Simulation summary

| Crystal | Space group | Case | Functional | Remark | Formation energy E_f [eV] |
|---|---|---|---|---|---|
| Ba2Ga3Si | P-6m2 | neutral vacancy on the Ga sublattice (site 1 of 3), 24-atom cell, from the pure elements | r²SCAN | doubtful | 1.66 |